Calculated properties

## K₃NaTe₂O₆ in P3̄
r²SCAN results
E_form: -1.66 eV per atom

## PtPd3Si4 in P4mm
PBEsol results
remark: doubtful: it includes the strain energy of another functional's geometry
E_form: -0.59 eV per atom

## LiPt₄Au₂Cd in Pmmm
PBE results
E_form: -0.16 eV per atom

## SrCa₃O₄ in C2/m
PBEsol results
E_form: -2.99 eV per atom

## Ag3Co in Imm2
WC results
E_form: 0.35 eV per atom

## LaNiZn in P6̄2m
SevenNet-0 (machine-learned potential) results
E_form: -0.39 eV per atom

## NaVP2S7 in C2
PET-OMat-S (machine-learned potential) results
E_form: -0.53 eV per atom

## stishovite (silica) in P4₂/mnm
revTPSS results
remark: doubtful: it includes the strain energy of another functional's geometry
E_form: -2.75 eV per atom
experiment: formation enthalpy = -874.4 kJ/mol (stishovite, 298 K)

## Cd₅SeTe₄ in I4̄
PBEsol results
E_form: -0.41 eV per atom

## Ga2NP in P3m1
MACE-MPA-0 (machine-learned potential) results
remark: doubtful: it includes the strain energy of another functional's geometry
E_form: 0.01 eV per atom

## CrTiCN in R3m
PBE results
E_form: -0.74 eV per atom

## zinc-blende GaP in F-43m
MS2 results
E_form: -0.41 eV per atom
experiment: formation enthalpy = -24.9 kcal/mol (sphalerite, 298 K, from cell with black phosphorus, emf)

## TaNbP₂ in Imm2
LDA results
remark: doubtful: it includes the strain energy of another functional's geometry
E_form: -1.06 eV per atom

## Cs₂KMnF₆ in I4/mmm
PBE+U results
E_form: -3.01 eV per atom

## RbAu₄In₆ in P6̄m2
r²SCAN+D4 results
remark: doubtful: it includes the strain energy of another functional's geometry
E_form: -0.31 eV per atom

## BN in Fm-3m
PET-OMAD-S (machine-learned potential) results
remark: doubtful: it includes the strain energy of another functional's geometry
E_form: 0.30 eV per atom
experiment: BN (phase not stated): formation enthalpy = -254.1 kJ/mol (298 K)